DFT results

monoclinic Li4Co3O2(PO4)2 (C2, No. 5) by r2SCAN+U => formation enthalpy -2.1 eV atom⁻¹
CsCl-type AgCl by DFT-HSE06 => formation enthalpy -0.5 eV atom⁻¹; vs experimental value: AgCl (cubic, Fm-3m): formation enthalpy -127 kJ/mol (298 K)
tetragonal EuMn2Si2 (I4/mmm, No. 139) by DFT-r2SCAN => bulk modulus K 73 GPa
triclinic LiCuPd2Cl6 (P-1, No. 2) by DFT-HSE06 => theoretical E_g 1.8 eV
orthorhombic LiNiPtO4 (Imma, No. 74) by r2SCAN+U => formation enthalpy -1.2 eV atom⁻¹
FeCo2Ir5 (C2/m) by DFT-r2SCAN => formation enthalpy 0.0 eV atom⁻¹
trigonal Tl3Ag(SeO3)2 (P-3m1, No. 164) by r2SCAN+rVV10 => formation enthalpy -0.8 eV atom⁻¹
hexagonal V2W3C5 (P-6m2, No. 187) by DFT-r2SCAN => mass density 12.08 g/cm^3, energy relative to competing phases 107 meV per atom, crystal binding energy relative to isolated atoms 7.37 eV atom⁻¹, DOS(E_F) 0.37 per eV per atom
cubic Ba2ScRuO6 (Fm-3m, No. 225) by r2SCAN+rVV10 => atomic volume 13 Å3/atom
rhombohedral Fr2NaSbCl6 (R-3m, No. 166) by HSEsol => magnetic moment 0.0 μB/atom
monoclinic KMgInSb2 (P2/m, No. 10) by HSEsol => theoretical smallest direct gap 0.78 eV, mass density 4.34 g/cm^3, energy relative to competing phases 9 meV per atom
cubic NaLaFe2O6 (Fm-3m, No. 225) by DFT-r2SCAN => magnetic moment 0.8 μB/atom